TlF3 (thallium(III) fluoride) (Im-3, cubic) by DFT-r2SCAN → formation enthalpy -1.96 eV per atom; vs measured: TlF3 (Pnma): formation enthalpy -136.9 kcal/mol (298 K)
Ti3PdZn4 (P4/mmm, tetragonal) by DFT-r2SCAN → atomic volume 15.0 Å³/atom